Calculated properties

compound	symmetry	case	functional	substitution energy [eV]
Na2ThF6	P321	S substituting for F (3-fold site), 1 in 18	PBEsol	5.65